Simulation summary

| crystal | symmetry | theory | refractive index at long wavelengths | electronic permittivity | refractive index at 589 nm | birefringence at long wavelengths | birefringence at 589 nm | onset of direct absorption at 1 per μm [eV] |
|---|---|---|---|---|---|---|---|---|
| ZrCoCsSe3 | P2_1/m, #11 | r2SCAN+rVV10 shifted to the HSE06 gap | 2.83 | 7.99 | 3.15 | 0.658 | 0.906 | 1.15 |